Calculated properties

| compound | space group | case | method | result |
|---|---|---|---|---|
| CsCl-type MgAu | - | under 8 GPa | DFT-LDA | mean density of states in a window of roughly ±0.2 eV centred on E$_F$ 0.256 states/eV per atom; average Fermi velocity 13.19 10⁵ m/s |
| NdNi3C | Pm-3m | at 6 GPa | GGA-PBEsol | mean density of states in a window of roughly ±0.2 eV centred on E$_F$ 1.850 states/eV per atom; spin polarization near the Fermi level 65.05 %; maximum atom-resolved spin moment 2.880 μ_B |